{"formula": "trigonal CSi3", "sg": "No. 156", "case": "-1% biaxial strain in the (0001) plane", "xc": "DFT-PBEsol", "electronic density of states near the Fermi level (within about 0.2 eV) [states/eV per atom]": 0.220, "energy relative to the unstrained structure [meV atom⁻¹]": 1.921, "mean in-plane stress (negative in compression) [GPa]": -1.259}
{"formula": "Pb2In", "sg": "I4/mmm", "xc": "DFT-PBE", "electronic density of states near the Fermi level (within about 0.2 eV) [states/eV per atom]": 0.534, "average Fermi velocity [10⁵ m/s]": 11.90}
{"formula": "hexagonal Hf2Zr3Ga", "sg": "No. 187", "xc": "DFT-PBEsol", "electronic density of states near the Fermi level (within about 0.2 eV) [states/eV per atom]": 0.873}
{"formula": "orthorhombic Hf2CoNi3Si4", "sg": "No. 21", "xc": "DFT (r2SCAN)", "electronic density of states near the Fermi level (within about 0.2 eV) [states/eV per atom]": 0.413, "spin polarization near EF [%]": -0.77, "maximum local spin moment [Bohr magnetons]": 0.995}
{"formula": "orthorhombic NiAl2", "sg": "No. 71", "case": "+1.2% shear strain between [010] and [001]", "xc": "WC", "electronic density of states near the Fermi level (within about 0.2 eV) [states/eV per atom]": 0.265, "average Fermi velocity [10⁵ m/s]": 7.732}
{"formula": "Ge5SiC2", "sg": "R3m", "case": "+1% biaxial strain in the (0001) plane", "xc": "GFN1-xTB (tight binding)", "electronic density of states near the Fermi level (within about 0.2 eV) [states/eV per atom]": 0.086, "energy relative to the unstrained structure [meV atom⁻¹]": 1.975, "mean in-plane stress (negative in compression) [GPa]": 1.717}
{"formula": "TaWS4", "case": "sheet, +1.5% uniaxial strain in its plane, at right angles to a shortest lattice vector", "xc": "DFT (r2SCAN)", "electronic density of states near the Fermi level (within about 0.2 eV) [states/eV per atom]": 0.349, "energy relative to the unstrained structure [meV atom⁻¹]": 2.776, "2D uniaxial stress σ (positive in tension) [N/m]": 1.930}
{"formula": "HfSTe", "case": "freestanding sheet", "xc": "DFT (LDA)", "remark": "doubtful", "electronic density of states near the Fermi level (within about 0.2 eV) [states/eV per atom]": 0.271}
{"formula": "hexagonal KGeAsCl2", "sg": "No. 187", "case": "at 3 GPa", "xc": "DFT-PBE", "electronic density of states near the Fermi level (within about 0.2 eV) [states/eV per atom]": 1.089}
{"formula": "hexagonal MnCo", "sg": "No. 187", "xc": "DFT-PBEsol", "electronic density of states near the Fermi level (within about 0.2 eV) [states/eV per atom]": 1.299, "average Fermi velocity [10⁵ m/s]": 3.180}
{"formula": "monoclinic MoP2", "sg": "No. 12", "case": "+3% biaxial strain in the (001) plane", "xc": "DFT-PBE", "electronic density of states near the Fermi level (within about 0.2 eV) [states/eV per atom]": 0.333, "energy relative to the unstrained structure [meV atom⁻¹]": 25.59, "mean in-plane stress (negative in compression) [GPa]": 8.694}
{"formula": "trigonal Si2GeSn", "sg": "No. 156", "xc": "DFT (LDA)", "electronic density of states near the Fermi level (within about 0.2 eV) [states/eV per atom]": 0.106}
{"formula": "monoclinic SrCuOS", "sg": "No. 6", "case": "-3% uniaxial strain along [100]", "xc": "PBE+U", "electronic density of states near the Fermi level (within about 0.2 eV) [states/eV per atom]": 0.351}
{"formula": "RuAg", "sg": "P-6m2", "xc": "RPBE", "electronic density of states near the Fermi level (within about 0.2 eV) [states/eV per atom]": 1.023, "spin polarization near EF [%]": -0.31, "maximum local spin moment [Bohr magnetons]": 1.166}
{"formula": "Ru2Ni", "sg": "P-62m", "xc": "vdW-DF", "electronic density of states near the Fermi level (within about 0.2 eV) [states/eV per atom]": 1.152}
{"formula": "MoPt2-type CrNi2", "xc": "DFT-PBEsol", "electronic density of states near the Fermi level (within about 0.2 eV) [states/eV per atom]": 0.941, "average Fermi velocity [10⁵ m/s]": 2.822}
{"formula": "Sr2MnFeO6", "sg": "P4/mmm", "xc": "DFT-PBEsol", "electronic density of states near the Fermi level (within about 0.2 eV) [states/eV per atom]": 0.301, "spin polarization near EF [%]": 29.98, "maximum local spin moment [Bohr magnetons]": 2.822}
{"formula": "ZrW2MoN4", "sg": "P3m1", "case": "+1% uniaxial strain along [11-20]", "xc": "LAK", "electronic density of states near the Fermi level (within about 0.2 eV) [states/eV per atom]": 0.353}
{"formula": "TiHf", "sg": "Pmm2", "xc": "DFT (r2SCAN)", "electronic density of states near the Fermi level (within about 0.2 eV) [states/eV per atom]": 0.782}
{"formula": "trigonal TaSnS3Se", "sg": "No. 156", "xc": "r2SCAN+rVV10", "electronic density of states near the Fermi level (within about 0.2 eV) [states/eV per atom]": 0.334}
{"formula": "orthorhombic FeCoPdCu", "sg": "No. 47", "case": "-1.5% biaxial strain in the (001) plane", "xc": "LAK", "electronic density of states near the Fermi level (within about 0.2 eV) [states/eV per atom]": 0.510, "average Fermi velocity [10⁵ m/s]": 4.027, "spin polarization near EF [%]": -58.92, "maximum local spin moment [Bohr magnetons]": 3.223}
{"formula": "orthorhombic Sc3RuC4", "sg": "No. 71", "xc": "DFT (LDA)", "electronic density of states near the Fermi level (within about 0.2 eV) [states/eV per atom]": 0.362}
{"formula": "cubic SrNbO3", "case": "-2.25% biaxial strain in the (110) plane", "xc": "DFT (LDA)", "electronic density of states near the Fermi level (within about 0.2 eV) [states/eV per atom]": 0.217, "energy relative to the unstrained structure [meV atom⁻¹]": 14.26, "mean in-plane stress (negative in compression) [GPa]": -8.307}
{"formula": "rhombohedral GaAl", "sg": "No. 166", "xc": "DFT (r2SCAN)", "electronic density of states near the Fermi level (within about 0.2 eV) [states/eV per atom]": 0.374, "average Fermi velocity [10⁵ m/s]": 14.88}